DFT results

substitutional P on the Si site with added H near the SiO₂/Si(001) interface, 3.7 Å into the Si from interface 1 | DFT (r2SCAN) (remark: one site in one model; its depth differs with its charge; not checked against measurements) | binding energy (positive if bound) relative to a free H atom (charge +1 before and after) 1.16 eV | binding energy (positive if bound) relative to a free H atom (Fermi level at the VBM of Si) 1.16 eV
defect complex of an oxygen vacancy and an added hydrogen atom near the a-Al₂O₃/a-In₃GaZn₂O₈ heterointerface, 5.2 Å into the amorphous Al2O3 from interface 1 | hybrid DFT (HSE06) (remark: one site in one model; not checked against measurements) | binding energy (positive if bound) relative to a free H atom (charge +1 before and after) 3.88 eV
a Si dangling bond (backed by two Si and one O) with added H near the interface of HfO2 on Si(001), 0.6 Å into the Si from interface 2, the lower (001) face of Si against HfO2 | DFT (r2SCAN) (remark: one site in one model; a lower structure may be missing; the same calculation in HSE06 missed its lab check) | binding energy (positive if bound) relative to a free H atom (charge 0 before and after) 3.61 eV | binding energy (positive if bound) relative to a free H atom (Fermi level at the VBM of Si) 3.60 eV | binding energy (positive if bound) relative to a free H atom (Fermi level at mid-gap of Si) 3.61 eV | binding energy (positive if bound) relative to a free H atom (Fermi level at the CBM of Si) 3.60 eV
an N dangling bond (backed by three Ga) with added H near the interface of SiO2 on the polar faces of Al0.25Ga0.75N, 1.1 Å into the Al0.25Ga0.75N from interface 2, the N face, (000-1), of Al0.25Ga0.75N against SiO2 | DFT (r2SCAN) (remark: one site in one model; a lower structure may be missing; not checked against measurements) | binding energy (positive if bound) relative to a free H atom (charge 0 before and after) 4.90 eV | binding energy (positive if bound) relative to a free H atom (Fermi level at the VBM of Al0.25Ga0.75N) 4.90 eV | binding energy (positive if bound) relative to a free H atom (Fermi level at mid-gap of Al0.25Ga0.75N) 4.88 eV | binding energy (positive if bound) relative to a free H atom (Fermi level at the CBM of Al0.25Ga0.75N) 3.43 eV
defect complex of an oxygen vacancy and an added hydrogen atom near the a-HfO₂/a-In₂O₃ heterointerface, 5.4 Å into the amorphous HfO2 from interface 1 | HISS (remark: one site in one model; not checked against measurements) | binding energy (positive if bound) relative to a free H atom (charge +1 before and after) 3.87 eV
In on Si's site with added H near the interface of HfO2/SiO2 on Si0.75Ge0.25(001) strained to Si, 3.0 Å into the Si0.75Ge0.25 from interface 1, the upper (001) face of Si0.75Ge0.25 against SiO2 | hybrid DFT (HSE06) (remark: one site in one model; not checked against measurements) | binding energy (positive if bound) relative to a free H atom (charge 0 before and after) 2.18 eV | binding energy (positive if bound) relative to a free H atom (Fermi level at the VBM of Si0.75Ge0.25) 2.18 eV | binding energy (positive if bound) relative to a free H atom (Fermi level at mid-gap of Si0.75Ge0.25) 1.85 eV | binding energy (positive if bound) relative to a free H atom (Fermi level at the CBM of Si0.75Ge0.25) 1.40 eV
near-interface Ge2O≡Ge• center with added H in Al₂O₃/Ge(001), 0.8 Å into the Ge from interface 1, the upper (001) face of Ge against Al2O3 | HISS (remark: one site in one model; a lower structure may be missing; not checked against measurements) | binding energy (positive if bound) relative to a free H atom (charge 0 before and after) 3.20 eV | binding energy (positive if bound) relative to a free H atom (Fermi level at the VBM of Ge) 3.20 eV | binding energy (positive if bound) relative to a free H atom (Fermi level at mid-gap of Ge) 3.05 eV | binding energy (positive if bound) relative to a free H atom (Fermi level at the CBM of Ge) 2.58 eV
Si₄O₅N₂/Si(001), Si dangling bond (backed by three Si, a model of the Pb1 centre) with added H near the interface, 1.1 Å into the Si from interface 2 | hybrid DFT (HSE06) (remark: one site in one model; a lower structure may be missing; this method missed its lab check) | binding energy (positive if bound) relative to a free H atom (charge 0 before and after) 3.33 eV | binding energy (positive if bound) relative to a free H atom (Fermi level at the VBM of Si) 3.20 eV | binding energy (positive if bound) relative to a free H atom (Fermi level at mid-gap of Si) 3.33 eV | binding energy (positive if bound) relative to a free H atom (Fermi level at the CBM of Si) 3.33 eV
N_O-H complex near the a-HfO₂/a-InGaZn₄O₇ interface, 6.7 Å into the amorphous InGaZn4O7 from interface 1 | HISS (remark: one site in one model; includes a wider rearrangement of the stack; the passivant doesn't stay bonded at the defect; not checked against measurements) | binding energy (positive if bound) relative to a free H atom (charge +1 before and after) 3.67 eV
defect complex of an oxygen vacancy and an added hydrogen atom near the a-Al₂O₃/a-InGaZnO₄ heterointerface, 2.4 Å into the amorphous InGaZnO4 from interface 1 | hybrid DFT (HSE06) (remark: one site in one model; a nearby site is lower; a lower state of another sort isn't counted; a lower structure may be missing; the passivant doesn't stay bonded at the defect; its depth differs with its charge; not checked against measurements) | binding energy (positive if bound) relative to a free H atom (charge +2 before and after) 1.30 eV
V_O with added H near the a-SiO₂/a-InGaZnO₄ interface (model 2), 3.4 Å into the amorphous InGaZnO4 from interface 2 | HISS (remark: one site in one model; includes a wider rearrangement of the stack; a lower structure may be missing; the passivant doesn't stay bonded at the defect; its depth differs with its charge; not checked against measurements) | binding energy (positive if bound) relative to a free H atom (Fermi level at the VBM of amorphous InGaZnO4) 6.12 eV | binding energy (positive if bound) relative to a free H atom (Fermi level at mid-gap of amorphous InGaZnO4) 4.34 eV
defect complex of an oxygen vacancy and an added hydrogen atom near the a-HfO₂/a-InGa₃Zn₂O₈ heterointerface, 1.4 Å into the amorphous InGa3Zn2O8 from interface 1 | HISS (remark: one site in one model; includes a wider rearrangement of the stack; a lower structure may be missing; the passivant doesn't stay bonded at the defect; not checked against measurements) | binding energy (positive if bound) relative to a free H atom (charge +2 before and after) 1.33 eV
N dangling bond (backed by three Ga) with added H near the interface of SiO2 on the polar faces of GaN, 1.1 Å into the GaN from interface 2, the N face, (000-1), of GaN against SiO2 | hybrid DFT (HSE06) (remark: one site in one model; a lower structure may be missing; not checked against measurements) | binding energy (positive if bound) relative to a free H atom (charge 0 before and after) 4.68 eV | binding energy (positive if bound) relative to a free H atom (Fermi level at the VBM of GaN) 4.68 eV | binding energy (positive if bound) relative to a free H atom (Fermi level at mid-gap of GaN) 4.68 eV | binding energy (positive if bound) relative to a free H atom (Fermi level at the CBM of GaN) 3.30 eV
substitutional N on the Si site with added H near the Al₂O₃/Si(001) interface, 3.5 Å into the Si from interface 1, the upper (001) face of Si against Al2O3 | DFT (r2SCAN) (remark: one site in one model; not checked against measurements) | binding energy (positive if bound) relative to a free H atom (charge -1 before and after) 2.45 eV
a C dangling bond (backed by three Si, a C adatom over a second-layer C) with added H near the interface of SiO2 on the polar faces of 4H-SiC (model 2), 0.4 Å into the amorphous SiO2 from interface 1, the Si face, (0001), of 4H-SiC against SiO2 | DFT (r2SCAN) (remark: one site in one model; a lower structure may be missing; the defect moves or rebonds away from this site; the same calculation in HSE06 missed its lab check) | binding energy (positive if bound) relative to a free H atom (charge +1 before and after) 2.16 eV | binding energy (positive if bound) relative to a free H atom (Fermi level at the VBM of 4H-SiC) 3.17 eV
defect complex of an oxygen vacancy and an added hydrogen atom near the a-Al₂O₃/a-InGaZn₄O₇ heterointerface, 0.4 Å into the amorphous Al2O3 from interface 2 | hybrid DFT (HSE06) (remark: one site in one model; a nearby site is lower; a lower state of another sort isn't counted; includes a wider rearrangement of the stack; an unsure charge correction; a lower structure may be missing; the passivant doesn't stay bonded at the defect; not checked against measurements) | binding energy (positive if bound) relative to a free H atom (Fermi level at the VBM of amorphous InGaZn4O7) 6.45 eV | binding energy (positive if bound) relative to a free H atom (Fermi level at mid-gap of amorphous InGaZn4O7) 5.21 eV | binding energy (positive if bound) relative to a free H atom (Fermi level at the CBM of amorphous InGaZn4O7) 3.98 eV